Computed values

- β-trigermanium tetranitride, neutral N vacancy defect (site 1 of 2), 42-atom cell: DFT (PBE) mean outward shift of the defect site's first shell of neighbours -0.093 Å, largest shift of a host atom 0.093 Å
- trigonal MgZn5O6 (P3m1), neutral antisite Mg on the Zn sublattice (site 1 of 5), 36-atom cell: DFT (PBEsol) mean outward shift of the defect site's first shell of neighbours -0.009 Å, largest shift of a host atom 0.037 Å
- rhombohedral tetratantalum hafnium pentacarbide (R-3m), neutral C vacancy defect (site 1 of 3), 40-atom cell: DFT (PBEsol) mean outward shift of the defect site's first shell of neighbours 0.052 Å, largest shift of a host atom 0.066 Å
- monoclinic ordered Mg0.25Cd0.25Zn0.5S (Pm), neutral S vacancy defect (next to 1 Cd, 2 Mg and 1 Zn), 32-atom cell: DFT (PBE) mean outward shift of the defect site's first shell of neighbours -0.219 Å, largest shift of a host atom 0.835 Å
- cubic Cu7Ni (Fm-3m), neutral Ni vacancy defect, 32-atom cell: DFT (PBEsol) mean outward shift of the defect site's first shell of neighbours -0.017 Å, largest shift of a host atom 0.017 Å
- tetragonal ordered Cd0.5Hg0.5I2 (P-4m2), neutral antisite Hg on the Cd sublattice, 24-atom cell: PBE+D3(BJ) mean outward shift of the defect site's first shell of neighbours 0.024 Å, largest shift of a host atom 0.025 Å
- rhombohedral ordered Sn0.6Si0.4 (R-3m), neutral Sn vacancy defect (site 3 of 3), 30-atom cell: DFT (PBEsol) mean outward shift of the defect site's first shell of neighbours -0.566 Å, largest shift of a host atom 0.635 Å
- trigonal Nb4CN3 (P-3m1), neutral C vacancy defect, 32-atom cell: DFT (PBEsol) mean outward shift of the defect site's first shell of neighbours 0.018 Å, largest shift of a host atom 0.036 Å
- hexagonal ordered Mo0.5W0.5N (P-6m2), neutral N vacancy defect (next to 6 Mo), 32-atom cell: DFT (PBEsol) mean outward shift of the defect site's first shell of neighbours -0.011 Å, largest shift of a host atom 0.105 Å
- orthorhombic Cu3Al5 (Pmm2), neutral antisite Al on the Cu sublattice (site 1 of 2), 32-atom cell: DFT (PBE) mean outward shift of the defect site's first shell of neighbours 0.033 Å, largest shift of a host atom 0.163 Å
- tetragonal PbAlS2F (P4/mmm), neutral Pb vacancy defect, 30-atom cell: DFT (PBEsol) mean outward shift of the defect site's first shell of neighbours -0.005 Å, largest shift of a host atom 0.317 Å
- Rb3TaO8 (I-42m), neutral O vacancy (site 1 of 2), 24-atom cell: r2SCAN meta-GGA mean outward shift of the defect site's first shell of neighbours -0.803 Å, largest shift of a host atom 0.803 Å
- cubic scandium(III) nitride, neutral Sc vacancy defect, 32-atom cell: DFT (PBE) mean outward shift of the defect site's first shell of neighbours 0.129 Å, largest shift of a host atom 0.129 Å
- tetragonal lanthanum copper oxytelluride (P4/nmm), neutral O vacancy defect, 32-atom cell: DFT (PBE) mean outward shift of the defect site's first shell of neighbours 0.081 Å, largest shift of a host atom 0.082 Å
- rhombohedral ordered In0.75Ga0.25P0.25As0.75 (R3m), neutral antisite As on the Ga sublattice, 32-atom cell: DFT (PBEsol) mean outward shift of the defect site's first shell of neighbours 0.072 Å, largest shift of a host atom 0.134 Å
- wurtzite cadmium monoxide (P63mc), neutral Cd vacancy defect, 36-atom cell: r2SCAN meta-GGA mean outward shift of the defect site's first shell of neighbours 0.310 Å, largest shift of a host atom 0.813 Å
- monoclinic Ag3Cu5O4 (P2/m), neutral Cu vacancy defect (8-fold site), 24-atom cell: DFT (PBE) mean outward shift of the defect site's first shell of neighbours 0.011 Å, largest shift of a host atom 0.086 Å
- monoclinic ordered Ga0.6Al0.4Sb (Cm), neutral antisite Al on the Ga sublattice (site 3 of 3), 30-atom cell: DFT (PBE) mean outward shift of the defect site's first shell of neighbours 0.004 Å, largest shift of a host atom 0.004 Å
- In2MnFeO6 (P-6m2), neutral O vacancy (next to 3 Fe), 30-atom cell: DFT (PBE) (remark: not the ground state) mean outward shift of the defect site's first shell of neighbours 0.197 Å, largest shift of a host atom 0.200 Å
- trigonal Hf10CuSn7 (P-31m), neutral Hf vacancy defect (14-fold site), 36-atom cell: DFT (PBE) mean outward shift of the defect site's first shell of neighbours -0.018 Å, largest shift of a host atom 0.122 Å
- MoN (P31c), neutral N vacancy (site 2 of 2), 48-atom cell: DFT-LDA mean outward shift of the defect site's first shell of neighbours 0.013 Å, largest shift of a host atom 0.042 Å
- rhombohedral ordered Hf0.25Zr0.5Ti0.25N (R3m), neutral antisite Zr on the Ti sublattice, 32-atom cell: r2SCAN meta-GGA mean outward shift of the defect site's first shell of neighbours 0.050 Å, largest shift of a host atom 0.056 Å
- cubic Laves phase YRh2, neutral Rh vacancy defect, 24-atom cell: DFT (PBEsol) mean outward shift of the defect site's first shell of neighbours -0.004 Å, largest shift of a host atom 0.027 Å
- trigonal SnSi4C (P3m1), neutral Si vacancy defect (next to 3 C and 1 Si), under -1.6% of biaxial strain in the (0001) plane (on the ordered crystal's own axes), 24-atom cell: DFT (PBEsol) mean outward shift of the defect site's first shell of neighbours -0.419 Å, largest shift of a host atom 1.891 Å
- SnSiO4 (Cmmm), neutral Sn vacancy, 24-atom cell: DFT (PBEsol) mean outward shift of the defect site's first shell of neighbours 0.109 Å, largest shift of a host atom 0.355 Å
- tetragonal WMoN (I-4m2), neutral antisite Mo on the W sublattice, 30-atom cell: r2SCAN meta-GGA mean outward shift of the defect site's first shell of neighbours 0.014 Å, largest shift of a host atom 0.050 Å
- tetragonal dicobalt phosphide (I4/mmm), neutral Co vacancy defect, under +1.5% of biaxial strain in the (001) plane, 24-atom cell: DFT (PBEsol) mean outward shift of the defect site's first shell of neighbours 0.025 Å, largest shift of a host atom 0.051 Å
- tetragonal CsAuCl3 perovskite (I4/mmm), neutral antisite Cl on the Au sublattice (4-fold site), 30-atom cell: DFT (PBEsol) mean outward shift of the defect site's first shell of neighbours 0.439 Å, largest shift of a host atom 0.439 Å
- hexagonal Ca2Y2CAs2 (P-6m2), neutral antisite Ca on the Y sublattice (3-fold site), 28-atom cell: DFT (PBEsol) mean outward shift of the defect site's first shell of neighbours 0.103 Å, largest shift of a host atom 0.103 Å
- Ca3LaSi8 (P-4m2), neutral Ca vacancy (site 2 of 2), 24-atom cell: r2SCAN meta-GGA mean outward shift of the defect site's first shell of neighbours -0.035 Å, largest shift of a host atom 0.137 Å
- trigonal ordered Ga0.5Al0.5As (P3m1), neutral As vacancy defect (site 2 of 6), 48-atom cell: DFT (PBEsol) mean outward shift of the defect site's first shell of neighbours -0.230 Å, largest shift of a host atom 0.630 Å
- triclinic Cd4Hg2S3Se3 (P1), neutral Se vacancy defect (next to 3 Cd and 1 Hg), 24-atom cell: r2SCAN meta-GGA mean outward shift of the defect site's first shell of neighbours -0.214 Å, largest shift of a host atom 1.925 Å